Computed values

NbSiC2 (P3m1, trigonal)
functional: GGA-PBEsol
elastic stiffness constant C13: 118.5 GPa
elastic stiffness constant C33: 369.2 GPa
elastic stiffness constant C44: 58.16 GPa
orientationally averaged unscreened plasma frequency: 4.117 eV
Drude plasma frequency for light polarized in the basal plane: 3.873 eV
intraband plasma energy for polarisation parallel to the c axis: 4.568 eV